First-principles data

| Compound | Space group | Case | Functional | Theoretical electronic band gap [eV] |
|---|---|---|---|---|
| In4Al3As2Bi5 | R3m | on the lattice of In4Al3As2Sb5 | vdW-DF | 0.00 |
| Nb₂Ti₂CN₃ | P2/m, #10 | - | DFT-HSE06 | 0.00 |